Formula	Space group	Case	Functional	Result
HgMgSe3TeZn2	Cm, #8	(001)-plane biaxial strain: -1.5%	r2SCAN meta-GGA	V/N 26.3 Å³ per atom
B8HfNb4Ta	C2/m, #12	(001)-plane biaxial strain: +1.5%	PET-MAD-S 1.6 (machine-learned potential)	V/N 10.9 Å³ per atom
CuGeNi6	P-6m2, #187	ε_[1-100] = +2%, uniaxial	MACE-MPA-0 (machine-learned potential)	ΔE vs. the undeformed cell 2.464 meV atom⁻¹; uniaxial stress (tension positive) 3.522 GPa
Ba4CaTe5	R-3m, #166	-	SevenNet-l3i5 (machine-learned potential)	V/N 41.5 Å³ per atom
ClFNa	I4/mmm, #139	(110)-plane biaxial strain: -1.6%	DFT (PBEsol)	CBM effective mass 0.87 mₑ
Cu3Mo2Ni3	P-6m2, #187	-	r2SCAN meta-GGA	V/N 12.1 Å³ per atom
GeMnZr	P-62m, #189	-	DFT (PBEsol)	density of states within about 0.2 eV of the Fermi energy 0.697 states/eV per atom; spin polarisation in the vicinity of the Fermi level 17.07 %; max. atomic spin moment ms 2.622 μB
KRhSe2	R-3m	-	PET-OMat-S (machine-learned potential)	modulus of rigidity (Hill average) 28.45 GPa; polycrystalline Young's modulus (Hill) 71.85 GPa; C11 113.7 GPa; C12 30.77 GPa; C13 30.16 GPa; C33 62.55 GPa
MgS4Ta2	Imm2, #44	at 4 GPa	HSE06 hybrid DFT	computed bandgap 0.64 eV
Mg4SSe2Te	Fmm2, #42	-	BLYP	median optical transition energy E_med 5.689 eV
As2AuCs4Cu	C2/m, #12	same cell size and shape as Cs4CuAgAs2	WC	computed lowest direct band-gap energy E_dir 0.956 eV
CoCuTi4	P4/mmm, #123	-	r2SCAN meta-GGA	net magnetic moment μ 0.12 μB per atom